In experiments on MoN (phase not stated), the formation enthalpy is -70 kJ/mol. We ran r²SCAN on WC-type molybdenum mononitride (P-6m2, no. 187) and found that its formation energy is -0.4 eV atom⁻¹.
When C15 HfW2 (Fd-3m, no. 227) (+0.5% [111] uniaxial strain) is calculated with GGA-PBEsol, the calculated electronic band gap is 0.0 eV.